## hydroxylated m-HfO2(-111) with terminal and bridging OH coverages of 2.3 and 2.3 nm⁻², C atom (bonded to 3 H and N) of intact adsorbed HNEtMe, coverage 0.76 per nm²
r²SCAN ΔSCF on r²SCAN+rVV10 geometries results
remark: its lab check passed, but had no case like this
C 1s binding energy (referenced to the vacuum level of the adsorbate-free surface, calibrated to one measured line): 290.57 eV

## cubic BAs, carbon–silicon complex (CAs–SiB), in its lowest form at each charge
r2SCAN results
remark: not checked against measurements
V_rel (q = 0): -4.7 Å³
rate of change of formation energy with (001) in-plane biaxial tensile strain at charge 0: 64 meV/%
lowest slope of formation energy vs. tensile strain among defect orientations, uniaxial stress along [110], charge 0: 26 meV/%
strain derivative of the defect formation energy for uniaxial stress along [110] (tensile strain positive), charge state 0, maximum over defect orientations: 37 meV/%

## MgZnO2 in Pmc21, Ce on Mg's site, an ordered alloy
r2SCAN results
Bader charge on Ce for defect charge state q = +2: 2.31 e
Bader charge on Ce for defect charge state q = +1: 2.02 e

## the reaction Ru(EtCp)(dmpd)* → Ru(CH3C(CH)CHC(CH2)CH3)(EtCp)* + H* on Ru(10-15) precovered with 11.8 H per nm², 1.69 nm² cell, dmpd: 2,4-dimethylpentadienyl
harmonic transition-state theory on r²SCAN+rVV10//rev-vdW-DF2 results
remark: the same calculation in rev-vdW-DF2 missed its lab check on clean surfaces' barriers; may be too fast, as any rise to the separated fragments isn't counted
log10 of the forward rate constant in s⁻¹ at 200 °C: 13.0
log10 of the forward rate constant in s⁻¹ at 300 °C: 13.1
log10 of the forward rate constant in s⁻¹ at 400 °C: 13.1
common logarithm of the reaction probability per surface collision from the gas phase at 300 °C, layer blocking not included: 0.0

## 3C-SiC in F-43m, iridium dopant on a silicon site (IrSi), 3C polytype, charge 0, spin 1/2, about Cs symmetry, nucleus: C with 3 Si at 1.87 to 1.91 Å and 1 Ir at 2.00 Å, 2.0 Å from the atom with the most spin
DD-PBE0 on HSE06 geometries results
remark: probably depends on the cell's size
carbon-13 contact hyperfine coupling: -0.09 MHz
¹³C anisotropic hyperfine parameter b (A∥ = a + 2b): 5.19 MHz
atomic spin population (Voronoi partitioning): 0.054 electrons

## ZrB2 in P6/mmm, Rh migration by the interstitial mechanism
RPBE on r²SCAN geometries results
remark: not checked against measurements
Em in the (001) plane: 2.90 eV
Em (3D): 3.09 eV
true interstitial energy above the ground-state configuration on a host lattice site: 2.42 eV
direct interstitial hopping barrier (no intermediate substitutional configuration): 0.49 eV

## anatase TiO2(001) with a terminal hydroxyl coverage of 4.7 OH/nm², reaction O-Ti(NMe2)3* + O3 → O-Ti(NMe2)2(NMeCH2-OOOH)* (oxidant's insertion; following O-H* + Ti(NMe2)4 → O-Ti(NMe2)3* + HNMe2; the grafted Ti is bonded to one O of the surface), 1.28 nm² cell
transition-state theory on RPBE//r²SCAN+rVV10 results
remark: not checked against measurements; one determinant describes ozone poorly; the starting surface has a lower form
log10 of the gas-surface reaction rate in s⁻¹ per free site at a reactant gas pressure of 1 Torr and 300 °C: 0.2
log10 of the gas-surface reaction rate in s⁻¹ per free site at a reactant gas pressure of 1 Torr and 400 °C: 0.4

## gaseous BH2, name: boron dihydride
binary-encounter-Bethe (BEB) theory on G0W0 levels//ωB97X-D3(BJ) results
remark: not checked against measurements
total EI cross section (70 eV): 3.09 Å²
total EI cross section (100 eV): 2.88 Å²
total EI cross section (200 eV): 2.15 Å²
total EI cross section (500 eV): 1.21 Å²
total EI cross section (1000 eV): 0.721 Å²

## non-crystalline Ga-Zn oxide of metal composition Ga:Zn = 1:5, Zn atom (with a share of the trapped electrons; neighbours O at 1.96, 2.06 and 2.20 Å; nearest metal Zn at 2.42 Å; 2.44 Å from the defect) at interstitial H (charge -1; as a hydroxyl; nearest metals Zn at 2.3 Å, Zn at 2.3 Å, Zn at 2.4 Å, Zn at 2.6 Å and Zn at 2.9 Å)
r2SCAN results
remark: such values missed their lab check; a learned potential made the glass; it may ionize in a larger cell; metals trap two of the electrons, and in HSE06 such forms are almost never as stable as charge +1; includes a lasting rearrangement of the glass
QCC C_Q for Zn-67: -23.3 MHz
asymmetry ηQ of the quadrupole coupling tensor: 0.74

## gaseous Te(OiPr)2, name: diisopropoxotellurium
ωB97M-V//ωB97X-D3(BJ) results
cation relaxation energy (E_relaxed − E_neutral geometry): -0.39 eV

## an NbOI2-type monolayer of NbOBr2, at +2% strain along the halogen-bridged axis with the other axis held, uniform polarization reversal at fixed lattice, at the transition state
r²SCAN+rVV10 results
remark: not checked against measurements
distance from 6-fold coordinated niobium to the nearest oxygen atom: 1.83 Å
d_max(Nb–O) for 6-coordinated Nb: 2.04 Å
distance from 6-fold coordinated niobium to the nearest bromine atom: 2.59 Å
d_max(Nb–Br) for 6-coordinated Nb: 2.69 Å

## gas-phase protolysis MoHCp2I + HI → MoCp2I2 + H2
PW6B95-D3(BJ)//ωB97X-D3(BJ) results
remark: the same calculation in ωB97M-V missed its lab check on activation energies
enthalpy of the singlet transition state relative to the separated reactants at 298 K: 81.3 kJ mol⁻¹

## hydroxylated hexagonal La2O3(0001) (10.0 OH/nm²), O atom (in C2H3O2; bonded to C, and to La of the surface; accepting an H bond from O; one of 2 alike) of reacted acetic acid (split into C2H3O2 (on La) and H (on O)), coverage 0.83 per nm²
HSE06 ΔSCF on r²SCAN+rVV10 geometries results
remark: not checked against measurements; one of several forms of this termination; the surface is metastable, as it has a lower form; other products may be lower; a little less sure, as it converged slowly
O 1s BE shift (reference: O attached to C in AcOH vapor): -2.88 eV

## decomposition of adsorbed Ru(CH3CH(CH2)CH3)Cl(CO)3 to adsorbed RuCl(CO)3 and CH3CH(CH2)CH3 species on the Al/Ru-terminated (110) surface of RuAl
r²SCAN+rVV10//rev-vdW-DF2 results
remark: the same calculation in rev-vdW-DF2 missed its lab check; a ligand is bound by another atom than usual; only an estimate, as no saddle converged; the slab's lower magnetic state isn't used
energy barrier for the surface reaction from the adsorbed initial state: 1.81 eV

## RhAl in Pm-3m, rhenium dopant on an aluminum site (ReAl)
r2SCAN results
Bader charge on Re: 0.19 e
μ(Re): 1.58 Bohr magnetons
trace of the relaxation volume tensor: 5.5 Å³
shortest rhenium-rhodium distance: 2.62 Å
shortest rhenium-aluminum distance: 2.96 Å

## a-SiC:H with 42 at.% H (modeled as Si40C44H60), reaction Si-CH3 + CH3OH → Si-OCH3 + CH4 of one molecule with one Si-CH3 bond, at one 1.86 Å bond picked as typical, with the attacked Si bonded to 4 C, and the leaving C to 3 H and 1 Si at angles of 107°, 113° and 114° to the bond
r²SCAN on r²SCAN+rVV10 geometries results
remark: not checked against measurements; the glass is a bond-switching model
encounter complex energy relative to the infinitely separated molecule and glass: 0.63 eV

## amorphous mixed oxide of indium, gallium and zinc in the atomic proportions 5:1:6, O atom (bonded to 3 In and 1 Zn; 2.47 Å from the defect) at two interstitial H from a split H2 (charge 0; as one H on metal and a hydroxyl; the metals nearest to either H are Zn at 1.7 Å, Zn at 1.8 Å, In at 2.7 Å, Zn at 2.7 Å and Zn at 2.7 Å)
HSE06 on r²SCAN geometries results
remark: such values missed their lab check; a learned potential made the glass
¹⁷O quadrupole coupling constant (C_Q): 3.44 MHz

## monoclinic ZrO2 in P21/c, fourfold O site
HSE06 results
nearest-neighbour oxygen–oxygen separation: 2.54 Å
oxygen–oxygen separation (2nd closest oxygen atom): 2.58 Å

## aqueous cleavage of the Si-O bond of Si(OH)F2-OH by two HF, 3 further explicit waters, etchant at 1 mol/L, its parts already together, associative path
ωB97M-V/SMD//B3LYP-D4 results
remark: this method missed its lab check
ΔE_elec of the product complex vs. separated reactants: -88.0 kJ mol⁻¹

## WC in P-6m2, bound Br–vacancy pair, with the vacancy on the C site,, Br next to 6 W and 8 C, including the vacancy's formation, Br taken from HBr with release of H2, removed C referred to the pure element
RPBE on rescaled r²SCAN geometries results
remark: not checked against measurements
energy of solution ΔE_sol (ZPE not included): 6.68 eV
ZPE-corrected solution energy (ZPE from r2SCAN): 6.71 eV

## hydroxylated wurtzite ZnO(0001), with 5.6 bridging OH per nm², C atom (in C2H5; bonded to 3 H and C) of reacted ZnEt2 (split into C2H5Zn (on O) and C2H5 (on Zn)), coverage 0.92 per nm²
HSE06 ΔSCF on r²SCAN+rVV10 geometries results
remark: not checked against measurements; the slab has an unscreened polarization field; other products may be lower
core-level C 1s binding-energy shift relative to C bonded to 3 H and C in gaseous ZnEt2: -2.70 eV

## the reaction Hf(CH3)2Cp2(g) + SiH4(g) → HfSi(s) + 2 CpH(g) + 1/2 C2H4(g) + H2(g) + CH4(g)
rev-vdW-DF2 results
remark: this method missed its lab check, putting depositions too far uphill
reaction energy without zero-point or thermal corrections: 0.40 eV
ΔG_rxn (200 °C, each gas at 1 bar): -1.15 eV
ΔG_rxn (300 °C, each gas at 1 bar): -1.47 eV
ΔG_rxn (400 °C, each gas at 1 bar): -1.79 eV

## aq. Br2 oxidation of InCl2(H2O)-NH2 (In-N bond, InN cluster model), 3 further explicit waters, etchant at 1 mol/L, multistep oxidation
ωB97M-V/SMD//B3LYP-D4 results
remark: this method missed its lab check; no saddle was found, so a constrained structure stands in for it; includes the metal's uptake of water; the metal may hold too few waters
electronic energy of transition state 1 (nitrogen–bromine bond formation) referenced to the infinitely separated reactants: 7.0 kJ mol⁻¹
TS2 electronic energy referenced to the free reactants (Br-Br bond-breaking step): -78.5 kJ mol⁻¹

## second transition state in the aqueous cleavage of the Si-Si bond of SiH3-SiH3 (a cluster model of silicon) by OH⁻, 1 further explicit water, etchant at 1 mol/L, associative path; at this point: Si-Si breaks
B3LYP-D4/C-PCM results
r(Si–Si_leaving): 2.720 Å
imaginary-mode frequency νi (magnitude): 109 cm⁻¹

## the reaction CH3OH* → CH3O* + H* on Ir(111) precovered with 1.9 hfac per nm², 1.61 nm² cell, hfac: hexafluoroacetylacetonate
RPBE//rev-vdW-DF2 results
remark: not checked against measurements
surface reaction energy ΔE, each adsorbate in its own cell: 0.23 eV

## Nb in Im-3m, in shear on (110) along [001], other stresses relaxed
r2SCAN results
bond length d of the most stretched Nb–Nb pair at a shear strain of 0%: 2.861 Å
bond length d of the most stretched Nb–Nb pair at a shear strain of 1.4%: 2.876 Å
bond length d of the most stretched Nb–Nb pair at a shear strain of 2.4%: 2.884 Å

## gas-phase silylation NbH3Cp2 + SiH4 → NbH2(SiH3)Cp2 + H2
ωB97M-V//ωB97X-D3(BJ) results
remark: not checked against measurements
molar reaction enthalpy ΔrH at T = 298 K: -31.2 kJ mol⁻¹
Gibbs free energy change for the reaction at 100 °C and 1 bar: -19.1 kJ mol⁻¹
Gibbs free energy change for the reaction at 200 °C and 1 bar: -16.4 kJ mol⁻¹
Gibbs free energy change for the reaction at 300 °C and 1 bar: -14.0 kJ mol⁻¹
Gibbs free energy change for the reaction at 400 °C and 1 bar: -11.9 kJ mol⁻¹

## vacant O site in amorphous In–Ta oxide (In:Ta = 5:1), Fermi level at the conduction band minimum, against ½O2
HSE06 (relaxed in HSE06) results
remark: a learned potential made the glass; not checked against measurements; single trapped electrons weren't searched, and may be lower in hybrids; some of its traps are shallow in r2SCAN, and may ionise in a larger cell; at some sites another trap is over 1 eV lower
site-to-site variation (standard deviation) of ΔHf for the defect with charge 0: 0.64 eV

## amorphous In-Ga-Zn oxide (In:Ga:Zn = 10:1:1), Zn atom (bonded to 4 O; 3.88 Å from the defect) at an O vacancy holding two H (charge 0; as two H on metals; the missing O was bonded to 3 In and 1 Ga; nearest metals Ga at 1.8 Å, In at 2.3 Å, In at 2.4 Å, In at 2.5 Å and In at 3.6 Å)
HSE06 on r²SCAN geometries results
remark: such values missed their lab check; a learned potential made the glass; includes a lasting rearrangement of the glass
QCC C_Q for Zn-67: -27.2 MHz

## GaAs in F-43m, fluorine interstitial at the Ga-core 30-degree Shockley partial, Burgers vector 1/6⟨112⟩, line along ⟨110⟩, glide plane (111), core structure: glide set, with its core atoms paired along the line, one defect per 16.0 Å of line
r2SCAN results
remark: this method missed its lab check in Si; includes the potential of a charged line, which depends on the cell
segregation energy from the bulk (charge state -1) to the dislocation core (charge state +1), Fermi level at mid-gap, sign chosen so that positive means attraction: 1.65 eV

## zinc-blende ZnSe in F-43m, palladium dopant on a zinc site (PdZn)
r2SCAN results
shortest Pd–Se bond length, q = 0: 2.50 Å
magnitude of the Pd displacement from its lattice site for defect charge 0: 0.19 Å
shortest Pd–Se bond length, q = -1: 2.51 Å
magnitude of the Pd displacement from its lattice site for defect charge -1: 0.05 Å

## HfSiO4 in I41/amd, silicon–silicon complex (SiHf–SiHf), charge +2, C1 symmetry, local vibrational mode: the 3rd highest of 4 found about its light atoms, in a phonon gap
HSE06 at r²SCAN's lattice results
remark: its lab check passed, but had no case like this; further local modes may be missing
ω_harm: 746 cm⁻¹